Formula & Symmetry & System & Method & Remark & Substitution energy [eV] \\
\hline
TaNbMoP$_{3}$ & P3m1 & W substitutional on Ta, 1 in 4 & HSE06 & doubtful: it includes the strain energy of another functional's geometry & 1.15 \\
Nb$_{4}$Mo$_{3}$Rh & Pmmm & W substitutional on Nb (next to 4 Mo and 4 Rh), 1 in 16 & r2SCAN & - & 0.78 \\
Mg2CdS2Se & Cmc21 & Be substituting for Mg, 1 in 12 & r2SCAN & - & 1.35 \\
Ba$_{2}$RhAgN & P4/mmm & P substitutional on N, 1 in 6 & PBEsol & - & 0.30 \\